Calculated properties

gaseous SiMe3(NCO) (name: (isocyanato)trimethylsilane) was studied in binary-encounter-Bethe (BEB) theory on Hartree-Fock orbitals with an ωB97M-V threshold (remark: not checked against measurements), where its electron-impact ionisation rate coefficient for Maxwellian electrons at kT = 2 eV equals 2.3e-16 m³/s, its electron-impact ionisation rate coefficient for Maxwellian electrons at kT = 3 eV equals 2.1e-15 m³/s, its electron-impact ionisation rate coefficient for Maxwellian electrons at kT = 5 eV equals 1.6e-14 m³/s and its electron-impact ionisation rate coefficient for Maxwellian electrons at kT = 10 eV equals 9.5e-14 m³/s.
one Nb atom on free-standing monolayer h-BN with a single B vacancy whose 3 rim atoms are replaced by O was studied in RPBE on r²SCAN+rVV10 geometries (remark: not checked against measurements; a trap on the path costs more to leave; assumes that the spin changes freely), where its energy barrier for passing through the monolayer from the landing site equals 0.88 eV.